First-principles data

crystal & symmetry & case & method & remark & result \\
\hline
TiRu & Pm-3m & vacancy-mediated Cu diffusion, on Ru's site, paired with a vacancy of Ru, rich limits set by the pure elements or spontaneous vacancies, ignoring other compounds & optB86b-vdW on r2SCAN geometries & the same calculation in r2SCAN missed its lab check; an upper bound; diffusion in real samples may be far faster & diffusion activation energy at the equilibrium vacancy concentration under Ru-rich conditions 6.50 eV; diffusion activation energy at the equilibrium vacancy concentration under Ti-rich conditions 4.97 eV \\
HfN & Fm-3m & vacancy-mediated Ru diffusion, on Hf's site, paired with a vacancy of Hf, rich limits set by the pure elements or spontaneous vacancies, ignoring other compounds & optB86b-vdW on r2SCAN geometries & the same calculation in r2SCAN missed its lab check; a lower path may be missing; diffusion in real samples may be far faster & diffusion activation energy at the equilibrium vacancy concentration under Hf-rich conditions 4.38 eV; diffusion activation energy at the equilibrium vacancy concentration under N-rich conditions 2.72 eV \\
Cu & Fm-3m & Hf migration by the vacancy mechanism, on Cu's site, paired with a vacancy of Cu & PBEsol on r2SCAN geometries & the same calculation in r2SCAN missed its lab check on differences between solutes & activation energy for diffusion including vacancy formation, thermal equilibrium vacancies 1.71 eV; E_a for diffusion at constant c_v 0.46 eV \\
NiSi & Pnma & vacancy-mediated Co diffusion, on Ni's site, paired with a vacancy of Ni, axes b < a < c, rich limits set by the pure elements or spontaneous vacancies, ignoring other compounds & optB86b-vdW on r2SCAN geometries & the same calculation in r2SCAN missed its lab check; diffusion in real samples may be far faster & diffusion activation energy at the equilibrium vacancy concentration under Ni-rich conditions 4.44 eV; diffusion activation energy at the equilibrium vacancy concentration under Si-rich conditions 3.46 eV \\
Ti2N & P42/mnm & vacancy-mediated W diffusion, on Ti's site, paired with a vacancy of Ti, rich limits set by the pure elements or spontaneous vacancies, ignoring other compounds & r2SCAN & this method missed its lab check; diffusion in real samples may be far faster & diffusion activation energy at the equilibrium vacancy concentration under Ti-rich conditions 7.24 eV; diffusion activation energy at the equilibrium vacancy concentration under N-rich conditions 5.04 eV \\
Ta2C & P-3m1 & vacancy-mediated W diffusion, on Ta's site, paired with a vacancy of Ta, rich limits set by the pure elements or spontaneous vacancies, ignoring other compounds & optB86b-vdW on r2SCAN geometries & the same calculation in r2SCAN missed its lab check; diffusion in real samples may be far faster & diffusion activation energy at the equilibrium vacancy concentration under Ta-rich conditions 9.06 eV; diffusion activation energy at the equilibrium vacancy concentration under C-rich conditions 8.06 eV \\
AlRu & Pm-3m & vacancy-mediated Ta diffusion, on Al's site, paired with a vacancy of Al, rich limits set by the pure elements or spontaneous vacancies, ignoring other compounds & r2SCAN & this method missed its lab check; the vacancy wasn't relaxed in its final electronic state; diffusion in real samples may be far faster & diffusion activation energy at the equilibrium vacancy concentration under Ru-rich conditions 6.67 eV; diffusion activation energy at the equilibrium vacancy concentration under Al-rich conditions 8.09 eV \\
NiAl & Pm-3m & Ge migration by the vacancy mechanism, on Ni's site, paired with a vacancy of Ni, rich limits set by the pure elements or spontaneous vacancies, ignoring other compounds & RPBE on r2SCAN geometries & the same calculation in r2SCAN missed its lab check; an upper bound; diffusion in real samples may be far faster & diffusion activation energy at the equilibrium vacancy concentration under Ni-rich conditions 3.34 eV; diffusion activation energy at the equilibrium vacancy concentration under Al-rich conditions 2.30 eV \\